| Formula | Functional | Remark | Result |
|---|---|---|---|
| C on S's site beside a vacancy of S across the layer in free-standing monolayer 2H-MoS2 | hybrid DFT (HSE06) | a lower bound, as the guest's own compounds aren't counted; not checked against measurements | formation energy when neutral (Mo-rich, with C from graphite) 2.65 eV; formation energy when neutral (S-rich, with C from graphite) 5.57 eV |
| Cu on S's site in free-standing monolayer 2H-WS2 | hybrid DFT (HSE06) | not checked against measurements | formation energy when neutral (from fcc Cu and α-S) 3.78 eV |
| freestanding 2H-phase WSe₂ monolayer with one Se atom replaced by W under 4% in-plane biaxial tension | r2SCAN+rVV10 | not checked against measurements | formation energy when neutral (from bcc W and solid Se) 6.02 eV; formation energy when neutral (W-rich) 5.28 eV; formation energy when neutral (Se-rich) 7.50 eV |
| V replacing Mo in isolated single-layer 2H-MoTe₂ | r2SCAN+rVV10 | not checked against measurements | formation energy when neutral (from bcc V and bcc Mo) 0.06 eV |
| N2-for-Se substitution in a suspended 2H-MoSe2 monolayer | r2SCAN+rVV10 | the same atoms are lower as another defect; not checked against measurements | formation energy when neutral (from N2 gas and solid Se) 2.91 eV |